First-principles data

r2SCAN run on a-InGaO (In:Ga = 3:1), O atom (bonded to 2 In and 1 Ga at 1.83 to 2.11 Å) (the lower in coupling of 2 such), defect-free quenched configuration #2 (remark: such values missed their lab check; a learned potential made the glass) finished: quadrupole coupling C_Q of ¹⁷O = 5.20 MHz, field-gradient asymmetry η = 0.49
LAK on r2SCAN geometries run on a-GaZnO (Ga:Zn = 5:1), Ga atom (neighbours O at 1.82, 1.84, 1.85 and 1.88 Å; nearest metal Zn at 2.91 Å; 4.97 Å from the defect) at an O vacancy holding two H (charge +1; as one H on metal and a hydroxyl; the missing O was bonded to 3 Ga; nearest metals Ga at 1.8 Å, Ga at 1.9 Å, Ga at 2.3 Å, Zn at 2.8 Å and Ga at 3.0 Å) (remark: a learned potential made the glass; this form is never the stable one in HSE06) finished: net s spin on the atom (in its PAW sphere) = 0.005 electrons, net p spin on the atom (in its PAW sphere) = 0.003 electrons, net d spin on the atom (in its PAW sphere) = 0.001 electrons
r2SCAN-D4//ωB97X-D3(BJ) run on gas-phase formation of SiH₃SiCl₃ and HN(CH₃)₂ from SiH₃N(CH₃)₂ and SiHCl₃ by silylation (remark: not checked against measurements; DFT didn't confirm the whole path) finished: transition-state enthalpy at 298 K (relative to the separated reactants, singlet path, step 1 of 2) = 121.4 kJ/mol
r2SCAN with semicore states run on amorphous InGaZnO_x (In/Ga/Zn molar ratio 3/1/2), O atom (bonded to 1 In, 1 Ga and 2 Zn at 1.85 to 2.25 Å), defect-free quenched configuration #3 (remark: such values missed their lab check; a learned potential made the glass) finished: quadrupole coupling C_Q of ¹⁷O = -2.79 MHz
rev-vdW-DF2 run on solid Mo(C11H19N2)O2Cl (C11H19N2 has SMILES CC(C)(C)c1cc(C(C)(C)C)[n-]n1), molecular crystal, space group Cc, 4 formula units per primitive cell finished: shortest intermolecular Mo-O contact = 2.63 Å
r2SCAN+rVV10 run on hydroxylated alpha-Al₂O₃ (0001) surface with 15.3 bridging OH groups per square nanometre, reaction O-AlMe2* + O3 → O-AlMe(OOOMe)* (oxidant's insertion; following O-H* + AlMe3 → O-AlMe2* + CH4; the grafted Al is bonded to one O and one OH of the surface), surface supercell of 1.37 nm² (remark: its electronic state is in doubt) finished: zero-point correction to the transition-state energy (relative to the separated reactants) = 0.01 eV
r2SCAN run on reduced-density amorphous InGaZnO₄ (ρ = 5.24 g cm⁻³), Zn atom (bonded to 5 O; to 4 O without the defect; 3.48 Å from the defect) at an O vacancy (charge +2; the missing O was bonded to 1 Ga and 2 Zn; nearest metals Zn at 2.1 Å, Zn at 3.1 Å, Zn at 3.3 Å, Zn at 3.4 Å and In at 3.4 Å) (remark: not checked against measurements; a learned potential made the glass; includes a lasting rearrangement of the glass; without the cell's charged background, about 0.2 eV higher per unit of positive charge; with the core hole its sign may differ) finished: initial-state Zn 1s binding-energy shift (relative to its element's mean in the defect-free film) = 0.26 eV, initial-state Zn 1s binding-energy shift (relative to the same atom without the defect) = -0.26 eV
HSE06 + transition-state theory with r2SCAN prefactors run on an O vacancy in amorphous In-Ga oxide (In:Ga = 1:1), 180-atom sample no. 6 (remark: a learned potential made the glass; not checked against measurements) finished: log10 of the defect's diffusivity in cm²/s (at 100 °C, Fermi level at the conduction band minimum, with trapping at charge 0) = -19.5, log10 of the defect's diffusivity in cm²/s (at 200 °C, Fermi level at the conduction band minimum, with trapping at charge 0) = -15.4, log10 of the defect's diffusivity in cm²/s (at 300 °C, Fermi level at the conduction band minimum, with trapping at charge 0) = -12.7, log10 of the defect's diffusivity in cm²/s (at 400 °C, Fermi level at the conduction band minimum, with trapping at charge 0) = -10.9
RPBE//rev-vdW-DF2 run on elementary step SiH₃Br* + * → SiH₂Br* + H* on tetragonal MoSi₂(112) with Si termination (remark: not checked against measurements) finished: reaction energy (each species adsorbed separately) = -1.10 eV
PBE0-D3(BJ)/SMD//B3LYP-D4 run on OH⁻ attack on a Sn(OH)₃-OSn(OH)₃ cluster representing SnO₂ with Sn–O bond rupture in aqueous medium, extra explicit H2O: 4, etchant: 1 mol/L, reaction type: hydrolysis (remark: this method missed its lab check; the change with temperature is unreliable; the metal has fewer neighbors than in many solids, so may react far more easily than its film; the metal may hold too few waters; ωB97M-V's barriers on metals are below measured ones; forms with a further bridge, which can be much lower, were left out) finished: log10 of the Eyring rate per bond in s⁻¹ (80 °C, 1 mol/L of etchant) = 6.8
r2SCAN+rVV10 run on trisilylamine adsorbed on bare MgO(100), coverage 0.71 per nm², intact (remark: not checked against measurements; at best metastable, as a reacted form is lower in r2SCAN+rVV10) finished: adsorption energy (negative if bound) = -1.26 eV
r2SCAN on r2SCAN+rVV10 geometries run on amorphous SrTiO3, reaction Ti-O + H2O → Ti-OH + H-O of one molecule with one Ti-O bond, at one 1.8 Å bond picked for a low transition state, with the attacked Ti bonded to 5 O, and the leaving O to 1 Ti and 3 Sr at angles of 100°, 100° and 106° to the bond (remark: barely checked against measurements; a learned potential made the glass; other bonds change too; probably about 0.2 eV too low, to judge by coupled cluster on molecules; the search is unsure in glasses with a metal; the attacked bond doesn't fully break; a higher saddle may lie on the way) finished: transition-state energy (relative to the free gas and the empty glass) = -0.40 eV
a collision-limit estimate on ωB97M(2)//PBE0-D3(BJ) run on gas-phase reaction BF3(SMe2) → BF3 + Me2S (remark: not checked against measurements; at the collision or kT/h limit) finished: log10 of an upper bound on the high-pressure rate constant in s⁻¹ (200 °C) = 13.0
LAK + defect scattering theory run on Al₅W [P6₃22, no. 182], C interstitial (remark: not checked against measurements; only the initial slope, as a whole at.% may add far less) finished: residual resistivity in the dilute limit (averaged over directions) = 60.3 μΩ cm per at.%
a mean-field microkinetic model on rev-vdW-DF2 (worse than guessing on published processes) run on thermal ALD of Rh on Rh(111) from Rh(CH2CHCH2)(CO)2, then HI, then H2, doses: 10 Pa for 2 s then 100 Pa for 10 s then 100 Pa for 10 s, with 5 s purges (remark: this model missed its lab check; the model has no sink for the precursor's carbon, so any that stays limits growth; the precursor may go on decomposing, so the real window may end far lower; the film may be impure; by-products leave only because the model's crowding weakens their binding; the window has gaps) finished: lowest temperature of the ALD window (scanned from 50 to 400 °C) = 100 °C
PBE0-D3(BJ)//ωB97X-D3(BJ) run on gas-phase dissociative ionization e⁻ + SiMe(NH2) → Si(NH2)⁺ + CH3 + 2 e⁻ (remark: not checked against measurements) finished: thermochemical threshold energy at 0 K = 9.98 eV
LAK ΔSCF on r2SCAN geometries run on amorphous InGaZnO_x (In/Ga/Zn molar ratio 1/1/2), In atom (with a share of the trapped electrons; neighbours O at 2.16, 2.19 and 2.20 Å; nearest metal Zn at 2.75 Å; 3.31 Å from the defect) at interstitial H (charge -1; as a hydroxyl; nearest metals Zn at 2.4 Å, Zn at 2.5 Å, Zn at 2.6 Å, In at 2.8 Å and Zn at 3.1 Å) (remark: not checked against measurements; a learned potential made the glass; it may ionize in a larger cell; metals trap two of the electrons, and in HSE06 such forms are almost never as stable as charge +1; without the cell's charged background, about 0.2 eV higher per unit of positive charge) finished: core-level In 3d binding-energy shift (relative to its element's mean in the defect-free film) = -1.07 eV
PBEsol run on rock salt AlN with Cr on 4.17% of the cation sites, stress-free, one quasi-random Al46Cr2N48 cell (remark: the same calculation in r2SCAN+rVV10 missed its lab check) finished: energy relative to the wurtzite phase = 132.4 meV per formula unit
ωB97X-D3(BJ) run on gaseous C2F5Cl⁺, doublet, cation of: chloropentafluoroethane finished: C-F bond length = 1.279 Å, C-C distance = 2.121 Å, C-Cl bond length = 1.667 Å
ωB97M-V/SMD//B3LYP-D4 with no outer waters run on [In(C₃H₇NO₂)(OH)(H₂O)₄]²⁺(aq), octahedral, singlet, ligand bound by 1 carboxyl O, protonated at amine N; ligand, in any protonation state: β-alaninate finished: intrinsic atomic orbital charge on In = 1.64 e, intrinsic atomic orbital charge on the β-alaninate ligand = 0.27 e, mean intrinsic atomic orbital charge per water ligand = 0.16 e, intrinsic atomic orbital charge on the hydroxide ligand = -0.55 e, intrinsic atomic orbital charge on the most positive H = 0.443 e
r2SCAN+rVV10 run on SiOCH model surface of methylated a-SiO₂ (2.8 Si-CH₃/nm², 1.4 OH/nm²), reaction C-H* + RuO4 → C-(RuO4·H)* at a full inhibitor layer of 1,3-dimethylimidazol-2-ylidene (bound by IMe + H* → C5H9N2*; 0.7 per nm²), supercell area of 1.45 nm² (remark: not checked against measurements; one patch of a glass that a learned potential made; the slab may have a lower form) finished: reaction energy (from the separated reactants to the adsorbed products) = -0.95 eV
r2SCAN run on amorphous InGaZnO_x (In/Ga/Zn molar ratio 1/2/1), Ga atom (bonded to 4 O; to 5 O without the defect; 2.36 Å from the defect) at an O vacancy (charge +2; the missing O was bonded to 1 In, 2 Ga and 1 Zn; nearest metals Ga at 2.4 Å, Zn at 2.5 Å, In at 2.5 Å, Ga at 2.8 Å and Ga at 3.6 Å) (remark: not checked against measurements; a learned potential made the glass; without the cell's charged background, about 0.2 eV higher per unit of positive charge; with the core hole its sign may differ) finished: initial-state Ga 1s binding-energy shift (relative to its element's mean in the defect-free film) = 0.16 eV, initial-state Ga 1s binding-energy shift (relative to the same atom without the defect) = 0.35 eV
optB88-vdW//r2SCAN+rVV10 run on (110) face of tungsten with a half monolayer of atomic oxygen adsorbed in threefold hollow positions (2×1 periodicity), inhibitor layer of (dimethylamino)trimethylsilane (bound by SiMe3(NMe2) → SiC3H9* + C2H6N*), supercell area of 1.70 nm² (remark: r2SCAN+rVV10 missed its lab check on layers' densities and losses; sensitive to the site) finished: reaction energy per added molecule (from 0 to 0.6 per nm²) = -1.84 eV, reaction energy per added molecule (from 0.6 to 1.2 per nm²) = -1.62 eV, reaction energy per added molecule (from 1.2 to 1.8 per nm²) = -0.52 eV
CCSD(T)//ωB97X-D3(BJ) run on gas-phase dissociative electron attachment e⁻ + Zn(SMe)2 → Zn(SMe)⁻ + SMe (remark: not checked against measurements) finished: thermochemical threshold energy at 0 K = 1.67 eV